Formula & Space group & Case & Functional & Cell volume per atom [Å³ per atom] \\
\hline
Y$_{2}$Si$_{2}$Se$_{7}$ & C2/m, monoclinic & - & MACE-MPA-0 (machine-learned potential) & 29.3 \\
Bi3As5Te6 & Pm & +1% biaxial strain in the (001) plane & N12 & 29.5 \\